Within HSE06, La on Zr's site next to N on O's site in monoclinic ZrO2 [P21/c] (charge +1, spin 1/2, on the O site with 3 Zr at a mean 2.09 Å, about C1 symmetry, nucleus: Zr with 7 O at 2.04 to 2.31 Å, 3.15 Å from the atom with the most spin) (remark: the isotropic part is numerically unsure by about 3 MHz; the isotropic part lacks core polarization) is found to have an isotropic hyperfine parameter a for zirconium-91 of -16.4 MHz.
Within PBEsol on HSE06 geometries, a pair made of a Mg atom occupying a Hf lattice site and a Ta atom occupying a Hf lattice site in ordered Hf0.5Zr0.5O2 [Pc] (polar orthorhombic phase, Hf and Zr in alternate (001) planes, charge -2, spin 1/2, about C1 symmetry, nucleus: Zr with 7 O at 2.04 to 2.27 Å, 3.41 Å from the atom with the most spin) (remark: hardly checked against measurements for such a metal; the isotropic part is numerically unsure by about 3 MHz; the isotropic part lacks core polarization) is found to have an isotropic hyperfine parameter a for zirconium-91 of -6.43 MHz.